We ran r²SCAN on r²SCAN+rVV10 geometries on a surface W atom (bonded to 10 W, and to 2 C of the adsorbate; 0.1 Å above the adsorbate-free surface's top heavy atom) beside intact adsorbed pyrrole on clean W(110) (coverage 0.88 per nm²) and found that its atoms-in-molecules (AIM) charge on W in the ground state is 0.25 e and its Bader charge on core-ionised W, counting the hole's positive charge is -0.32 e.
We ran r²SCAN on amorphous TaB₂ with one added W atom (relaxed from the largest voids, mean over sites) (remark: a learned potential made the glass) and found that its W Bader charge in the transition state for the lowest-barrier migration hop is 0.56 e, its VB(W) at the TS of the lowest-Ea hop is 14.3 Å³, its local magnetic moment of W at the transition state of the lowest-barrier jump is 0.0 μB and its NN distance of W (saddle point, lowest-barrier hop) is 2.14 Å.
We ran r²SCAN+rVV10 on one W atom on free-standing monolayer 1H-MoS2 with one S vacancy in the upper face, at 4% biaxial tension (where it lands from below) and found that its net Bader charge of W is 0.71 e, its atomic moment of tungsten by Hirshfeld analysis is 0.00 μB, its total magnetic moment is 0 μB, its minimum W–S distance is 2.40 Å and its minimum W–Mo distance is 2.44 Å.
We ran r²SCAN on r²SCAN+rVV10 geometries on a W atom (bonded to 6 F, and to 2 O of the surface) of intact adsorbed WF6 on hydroxylated monoclinic HfO₂(-111) surface (2.3 terminal OH/nm², 2.3 bridging OH/nm²) (coverage 0.76 per nm²) and found that its atoms-in-molecules (AIM) charge on W in the ground state is 3.31 e.
We ran r²SCAN on a W atom (bonded to 10 W at 2.58 to 3.17 Å and 1 Hf at 2.92 Å; in the electrode's outer plane) in a stack of monoclinic HfO2(010) between W(110) electrodes (remark: one small model of the interface) and found that its tungsten net charge from Bader partitioning of the ground-state density is -0.33 e.
When amorphous Pd₇₈Cu₆Si₁₆ with one added W atom (relaxed from the largest voids, mean over sites) is calculated with r²SCAN (remark: a learned potential made the glass), the W Bader charge in the transition state for the lowest-barrier migration hop is 1.15 e, the VB(W) at the TS of the lowest-Ea hop is 13.7 Å³, the local magnetic moment of W at the transition state of the lowest-barrier jump is 0.0 μB and the NN distance of W (saddle point, lowest-barrier hop) is 2.43 Å.
When a W atom (bonded to 2 O at 2.14 to 2.41 Å, 1 Al at 2.62 Å and 7 W at 2.63 to 3.18 Å; in the electrode's outer plane) in a stack of W(110)/a-Al₂O₃/W(110) stack with 6.2 extra O atoms per nm² is calculated with r²SCAN (remark: one small model of the interface; the stack has a lower, rebuilt form), the tungsten net charge from Bader partitioning of the ground-state density is -0.03 e.
We ran r²SCAN on interstitial H in 2H-WS2 (P63/mmc) (2H polytype, at the measured lattice, charge -1, atom: W with 6 S at 2.37 to 2.71 Å, 4.2 Å from the defect) and found that its QTAIM atomic charge of W in the ground state is 1.25 e and its change in W Bader charge relative to the perfect crystal is -0.11 e.
When a W atom (in C8H18N2W; bonded to 2 N, and to 2 O of the surface) of the adsorbed product of the step O-H* + O-W(NtBu)2(NMe2)* → (O)2W(NtBu)2* + HNMe2 (earlier: W(NtBu)2(NMe2)2 binds at O-H and loses NMe2 as HNMe2) on amorphous SiO₂ with 4.1 OH groups/nm² (coverage 0.69 per nm²) is calculated with r²SCAN on r²SCAN+rVV10 geometries (remark: one small patch, and a learned potential made the glass; the surface is metastable, as it has a lower form; the product may have lower forms), the atoms-in-molecules (AIM) charge on W in the ground state is 2.53 e, the Bader charge on core-ionised W, counting the hole's positive charge is 2.33 e and the core-hole-induced increase in the adsorbate's Bader electron count (overestimates CT) is 0.33.
When W interstitial migration in titanium(IV) carbide (No. 225) is calculated with r²SCAN, the QB(W, TS) from Bader charge analysis is 1.04 e, the transition-state tungsten magnetic moment is 0.0 μB, the relaxation volume ΔV_rel at the transition state is 27.8 Å³, the minimum W-C distance at the transition state is 1.91 Å and the minimum W-Ti distance at the transition state is 2.19 Å.
When vacancy-mediated W diffusion in titanium disilicide (No. 70) (on Ti's site, paired with a vacancy of Ti, axes a < b < c) is calculated with r²SCAN, the QB(W, TS) from Bader charge analysis is 0.08 e, the transition-state tungsten magnetic moment is 0.61 μB, the relaxation volume ΔV_rel at the transition state is 4.6 Å³ and the minimum W-Si distance at the transition state is 2.36 Å.
When W interstitial migration in columbium carbide (No. 225) is calculated with r²SCAN, the Bader charge of W in the lowest-energy configuration is 0.92 e, the W magnetic moment in the lowest-energy configuration is 0.0 μB, the ΔV_rel (ground state) is 27.1 Å³, the shortest W–C interatomic distance in the most stable configuration is 1.98 Å and the shortest W–Nb interatomic distance in the most stable configuration is 2.28 Å.
When an isolated W atom on unsupported graphene with a 21.8° tilt GB made up of five- and seven-membered rings (where it lands) is calculated with r²SCAN+rVV10, the net Bader charge of W is 0.64 e and the minimum W–C distance is 2.25 Å.
When a W substitutional on Al in Ti₂AlN (No. 194) is calculated with r²SCAN, the W Bader charge is -2.20 e, the local magnetic moment on W is 0.0 μB, the trace of the relaxation volume tensor is -0.3 Å³, the minimum W-Ti distance is 2.80 Å and the minimum W-Al distance is 2.93 Å.
When single W adatom on a free-standing h-BN monolayer containing a single N vacancy (where it lands from below) is calculated with r²SCAN+rVV10, the net Bader charge of W is 0.26 e, the atomic moment of tungsten by Hirshfeld analysis is 2.35 μB, the total magnetic moment is 3 μB and the minimum W–B distance is 2.12 Å.
We ran rev-vdW-DF2 on W/1H-TaS₂ free-standing monolayer with one S2 double vacancy, both S atoms of a column removed (one W atom) (where it lands) and found that its net Bader charge of W is 0.10 e, its atomic moment of tungsten by Hirshfeld analysis is 0.20 μB, its total magnetic moment is 0.51 μB, its minimum W–S distance is 2.44 Å and its minimum W–Ta distance is 2.51 Å.
When a W interstitial defect in titanium(III) nitride (No. 225) is calculated with r²SCAN, the W Bader charge is 0.81 e, the local magnetic moment on W is 0.0 μB, the trace of the relaxation volume tensor is 26.7 Å³, the minimum W-N distance is 1.94 Å and the minimum W-Ti distance is 2.16 Å.
We ran r²SCAN on a defect pair of a Cl substitutional on Se and a H interstitial defect in 2H-tungsten(IV) selenide (2H polytype, at the measured lattice, charge 0) and found that its partial charge q from Bader analysis of one W atom 2.5 Å away from the defect center, the lower in signed value of 2 types there is 1.08 e, its average Bader charge of 2 W atoms 2.5 Å from the defect center (higher-valued of 2 types at that distance) is 1.15 e, its partial charge q from Bader analysis of one Se atom 3.1 Å away from the defect center, the lower in signed value of 2 types there is -0.58 e, its average Bader charge of 2 Se atoms 3.1 Å from the defect center (higher-valued of 2 types at that distance) is -0.52 e, its avg. Bader charge (2 Se sites, 3.3 Å from defect center) is -0.55 e and its avg. Bader charge (2 Se sites, 3.6 Å from defect center) is -0.50 e.
When a W substitutional on Ru in RuTi (No. 221) is calculated with r²SCAN, the W Bader charge is -1.11 e, the local magnetic moment on W is 0.0 μB, the trace of the relaxation volume tensor is 2.8 Å³, the minimum W-Ti distance is 2.65 Å and the minimum W-Ru distance is 3.09 Å.
We ran r²SCAN+rVV10 on W adatom on a free-standing 1T-PtS₂ monolayer with a nearest-neighbour S divacancy across the layer, one vacancy in the top and one in the bottom face (where it lands) and found that its net Bader charge of W is 1.57 e, its atomic moment of tungsten by Hirshfeld analysis is 0.00 μB, its total magnetic moment is 0 μB, its minimum W–Pt distance is 2.34 Å and its minimum W–S distance is 2.39 Å.
When one W atom on free-standing monolayer 1T-PtSe2 with one Se vacancy in the upper face (where it lands from above) is calculated with r²SCAN+rVV10, the net Bader charge of W is 1.07 e, the atomic moment of tungsten by Hirshfeld analysis is 1.87 μB, the total magnetic moment is 2 μB and the minimum W–Pt distance is 2.46 Å.
We ran r²SCAN on vacancy-mediated W diffusion in ruthenium monoaluminide (No. 221) (on Al's site, paired with a vacancy of Al) and found that its Bader charge of W in the lowest-energy configuration is 0.91 e, its W magnetic moment in the lowest-energy configuration is 0.01 μB, its ΔV_rel (ground state) is 2.9 Å³, its shortest W–Ru interatomic distance in the most stable configuration is 2.57 Å and its shortest W–Al interatomic distance in the most stable configuration is 2.99 Å.
When a W atom (bonded to 6 C) of intact adsorbed W(CO)6 on clean Cu(111) (coverage 1.14 per nm²) is calculated with r²SCAN on r²SCAN+rVV10 geometries (remark: at best metastable, as a reacted form is lower), the atoms-in-molecules (AIM) charge on W in the ground state is 1.53 e, the Bader charge on core-ionised W, counting the hole's positive charge is 1.24 e and the core-hole-induced increase in the adsorbate's Bader electron count (overestimates CT) is 0.89.
When W migration by the vacancy mechanism in Nb (Im-3m) (on Nb's site, paired with a vacancy of Nb) is calculated with r²SCAN, the Bader charge of W in the lowest-energy configuration is -1.10 e, the W magnetic moment in the lowest-energy configuration is 0.0 μB, the ΔV_rel (ground state) is -10.3 Å³ and the shortest W–Nb interatomic distance in the most stable configuration is 2.79 Å.